Calculations on Cd on Ga's site next to Si on Ga's site in wurtzite GaN (space group P63mc) (charge +1, spin 1/2, about C1 symmetry, nucleus: Ga with 4 N at 1.93 to 1.95 Å, 1.95 Å from the atom with the most spin, the higher in isotropic coupling's size of 2 such) with HSE (remark: the isotropic part lacks core polarization) yield a smallest-magnitude principal value of the ⁶⁹Ga hyperfine tensor of -83.7 MHz, a ⁶⁹Ga principal hyperfine coupling constant (second largest in magnitude) of -87.0 MHz and a ⁶⁹Ga principal hyperfine coupling constant (largest in magnitude) of -87.8 MHz.